Within PBEsol, tetragonal Na2ClBr [No. 123] is found to have a volume of 24.0 Å³/atom.